Simulation summary

Q: What does rev-vdW-DF2 give for SiH3OC(CF3)(CHC(CF3)(O)) adsorbed on Rh(100) (remark: this method missed its lab check on binding energies; some starts fell apart, so it may be short-lived)?
A: The Gibbs free energy change on adsorption (harmonic) at 200 °C and 10 Pa is -1.18 eV, the Gibbs free energy change on adsorption (harmonic) at 300 °C and 10 Pa is -0.85 eV and the Gibbs free energy change on adsorption (harmonic) at 400 °C and 10 Pa is -0.54 eV.

Task: estimate the r2SCAN+rVV10//rev-vdW-DF2 result for Al(hfac)(CH3)2 adsorbed on Al/Cu-terminated η2-CuAl(001) (axes b < c < a) (hfac: hexafluoroacetylacetonate) (remark: the same calculation in rev-vdW-DF2 missed its lab check on binding energies).
Answer: Gibbs free energy change on adsorption (harmonic) at 200 °C and 10 Pa -1.47 eV, Gibbs free energy change on adsorption (harmonic) at 300 °C and 10 Pa -1.13 eV and Gibbs free energy change on adsorption (harmonic) at 400 °C and 10 Pa -0.81 eV

Q: What does r2SCAN+rVV10//rev-vdW-DF2 give for adsorbed AlH2I on θ-CuAl2(101) with mixed Al/Cu termination (remark: the same calculation in rev-vdW-DF2 missed its lab check on binding energies)?
A: The Gibbs free energy change on adsorption (harmonic) at 200 °C and 10 Pa is -0.49 eV, the Gibbs free energy change on adsorption (harmonic) at 300 °C and 10 Pa is -0.22 eV and the Gibbs free energy change on adsorption (harmonic) at 400 °C and 10 Pa is 0.04 eV.

Q: What does r2SCAN+rVV10//rev-vdW-DF2 give for ZrCl3 on Al-terminated D0₂₃-ZrAl3(110) (remark: the same calculation in rev-vdW-DF2 missed its lab check on binding energies)?
A: The Gibbs free energy change on adsorption (harmonic) at 200 °C and 10 Pa is -1.55 eV, the Gibbs free energy change on adsorption (harmonic) at 300 °C and 10 Pa is -1.27 eV and the Gibbs free energy change on adsorption (harmonic) at 400 °C and 10 Pa is -1.00 eV.